Simulation summary

compound; method; result
phosphorus diffusion via the O–Si⁴⁺–O path around site 30 (∠Si–O–Si = 156° and 147°) in Si(110)/SiO2 interface model C; PET-MAD (a learned potential); "form. energy w.r.t. the atom in c-Si 4.47 eV; energy change ΔE of the diffusion jump 0.505 eV"
Si³⁺–Si³⁺–O jump of Sb in model B of the SiO2/Si(001) interface (entry 2, 2.26 Å Si–Si bond, 125° Si–O–Si angle); PET-MAD (a learned potential); "form. energy w.r.t. the atom in c-Si 3.92 eV; energy change ΔE of the diffusion jump 0.998 eV"
Li hop via O-Si⁴⁺-O (Si(001)/SiO2 interface, model B, around site 28, ∠Si-O-Si 153°/134°, strain ε = -1.5%); HSE; "form. energy w.r.t. the atom in c-Si -0.731 eV; energy change ΔE of the diffusion jump -0.0691 eV"
N hopping along C(for Si⁴⁺)-O-Si⁴⁺ in amorphous SiO2, model A (across 1: Si-O-Si 119°); r2SCAN (CP2K, relaxed); "form. energy w.r.t. the atom in c-Si 1.51 eV; energy change ΔE of the diffusion jump 0.844 eV; migration energy 2.36 eV"
Si diffusion via Si⁰-Ge-O (Ge on the Si³⁺ site) in SiO2/Si(001) interface model A (entry 1, d(Si-Si) = 2.39 Å, ∠Si-O-Si = 118°); PET-MAD (a learned potential); "form. energy w.r.t. the atom in c-Si 3.66 eV; energy change ΔE of the diffusion jump -0.499 eV"
elementary silicon diffusion step along the O–Si⁴⁺–O linkage in model A of the Si(001)–SiO2 boundary (around site 18, Si–O–Si = 144° and 154°); PET-MAD (a learned potential); "form. energy w.r.t. the atom in c-Si 3.08 eV; migration energy 1.85 eV"
Si¹⁺–Si¹⁺–O migration pathway of Ge in Si(110)/SiO2 interface model D (entry 20, r(Si–Si) = 2.33 Å, θ(Si–O–Si) = 130°) at ε = -5.0%; PET-MAD (a learned potential); "form. energy w.r.t. the atom in c-Si 4.02 eV; migration energy 0.301 eV"
N hopping along Si⁰-Si¹⁺-S(for O) at a Si(111)/SiO2 interface, model A (entry 19: Si-Si 2.30 Å, Si-O-Si 135°); PET-MAD (a learned potential); "form. energy w.r.t. the atom in c-Si -1.73 eV; migration energy 2.82 eV"
As hopping along O-Si⁴⁺-O at a thick Si(001)/SiO2 interface, model F (around 3: Si-O-Si 122° and 130°) at +4.0% strain; r2SCAN (CP2K, on a learned potential's structure, spin orbit: False); "form. energy w.r.t. the atom in c-Si 4.28 eV; energy change ΔE of the diffusion jump -2.89 eV"
Pb migration path Si(0)-Si(+2)-O at the SiO2-on-Si(001) interface (model A, entry 38, Si-Si spacing 2.34 Å, Si-O-Si angle 143 deg); PET-MAD (a learned potential); "form. energy w.r.t. the atom in c-Si 3.86 eV; energy change ΔE of the diffusion jump 0.194 eV"
carbon migrating in amorphous SiO2 model C along the 155° Si⁴⁺-O-Si⁴⁺ bridge at site 42; PET-MAD (a learned potential); "form. energy w.r.t. the atom in c-Si 3.97 eV; migration energy 0.6 eV"
O hopping along Si²⁺-NH(for O)-Si³⁺ at a Si(001)/SiO2 interface, model A (across 26: Si-O-Si 157°) at +2.5% strain; PET-MAD (a learned potential); "form. energy w.r.t. the atom in c-Si 3.53 eV; migration energy 0.16 eV"
lead jump along the O–Ge–O linkage, where germanium replaces Si⁴⁺, around site 1 in model A of the Si(001)–SiO2 interface (Si–O–Si bond angles 118° and 132°); PET-MAD (a learned potential); "form. energy w.r.t. the atom in c-Si 1.04 eV; energy change ΔE of the diffusion jump -0.628 eV"
tellurium atom moving along the As–Si⁴⁺–CH2 linkage, with arsenic in place of one oxygen atom and CH2 in place of another, in model E of amorphous SiO2 (around site 31, Si–O–Si bond angles of 120° and 120°); r2SCAN (VASP, on a learned potential's structure); "form. energy w.r.t. the atom in c-Si -2.15 eV; migration energy 3.91 eV"
S hopping along Si⁴⁺-NH(for O)-Si⁴⁺ in amorphous SiO2, model A (across 31: Si-O-Si 142°); PET-MAD (a learned potential, repeats: 2x2x1); "form. energy w.r.t. the atom in c-Si 0.931 eV; energy change ΔE of the diffusion jump 0.113 eV"
Si¹⁺→O→Si⁴⁺ jump of S in SiO2/Si(110) interface structure C (crossing no. 10, θ(Si–O–Si) = 135°); HSE06 (VASP, on relaxed structures); "form. energy w.r.t. the atom in c-Si 0.908 eV; migration energy 0.875 eV"
Te hopping along O-Si⁴⁺-O in amorphous SiO2, model C (around 38: Si-O-Si 127° and 138°); PET-MAD (a learned potential); "form. energy w.r.t. the atom in c-Si 2.47 eV; energy change ΔE of the diffusion jump -1.71 eV"
SiO2/Si(110) interface (structure D) with Ge moving from O via Si⁴⁺ to O-site S (around site 12, Si-O-Si bridge angles 128° and 127°); PET-MAD (a learned potential); "form. energy w.r.t. the atom in c-Si 3.70 eV; energy change ΔE of the diffusion jump -0.274 eV"
B migration along Si²⁺-O-Si⁴⁺ at the Si(001)/SiO2 interface (model B, across site 29, Si-O-Si angle 160°); HSE; "form. energy w.r.t. the atom in c-Si 3.49 eV; energy change ΔE of the diffusion jump -0.0149 eV; migration energy 0 eV"
Be hopping along Si⁰-Si³⁺-O at a Si(111)/SiO2 interface, model E (entry 33: Si-Si 2.43 Å, Si-O-Si 131°); PET-MAD (a learned potential); "form. energy w.r.t. the atom in c-Si 1.52 eV; migration energy 0.0322 eV"
interfacial N hopping in Si(111)/SiO2 (model A, path Si⁰-Si¹⁺-O, entry 50: r(Si-Si) = 2.40 Å, θ(Si-O-Si) = 142°); PET-MAD (a learned potential); "form. energy w.r.t. the atom in c-Si -1.59 eV; energy change ΔE of the diffusion jump 3.12 eV"
O–Si⁴⁺–O migration pathway of aluminum around site 10 at the interface between Si(111) and SiO2 (model A, Si–O–Si angles of 133° and 122°); PET-MAD (a learned potential); "form. energy w.r.t. the atom in c-Si 2.90 eV; energy change ΔE of the diffusion jump -0.508 eV"
Ge migration along Si³⁺–NH–Ge (NH substituting for O and Ge for Si⁴⁺) in model C of the Si(110)/SiO2 interface under +1.0% strain (crossing 3, Si–O–Si angle 130°); HSE; "form. energy w.r.t. the atom in c-Si 4.16 eV; energy change ΔE of the diffusion jump -1.25 eV"
Si diffusion hop via O-Ir-O, with Ir on the Si⁴⁺ site, in SiO2/Si(110) interface model D (around site 29, ∠Si-O-Si = 158° and 144°); r2SCAN (CP2K, on a learned potential's structure); "form. energy w.r.t. the atom in c-Si -0.219 eV; energy change ΔE of the diffusion jump 0.438 eV"